According to HSE06 on r2SCAN+rVV10 geometries, zinc-blende-type GaN alloyed with Sr and Ti at cation fractions of 12.5% and 12.5%, respectively (zero external stress, random alloy modelled by one Ga₃₆Sr₆Ti₆N₄₈ SQS) (remark: this method missed its lab check) has a calculated bandgap (counting any defect levels) of 2.3 eV.

According to r2SCAN, monoclinic P21/c HfO₂ with 12.5% cation-site Yb doping and 3.12% of O sites vacant for charge compensation (zero external stress, random alloy modelled by one Hf₂₈Yb₄O₆₂ SQS) (remark: not checked against measurements; 4f levels left out) has a calculated bandgap (counting any defect levels) of 4.2 eV.